tetragonal IrInO₄ in I4₁md / SCAN / density of states N(E) averaged over approximately EF ± 0.4 eV: 0.515 states/eV per atom